formula & symmetry & theory & mass density [g/cm^3] & decomposition energy (negative if stable) [meV per atom] & cohesive energy per atom [eV atom⁻¹] \\
\hline
Sc$_{2}$Te$_{2}$S & P$\bar{1}$, #2 & r2SCAN+rVV10 & 4.72 & 17 & 4.98 \\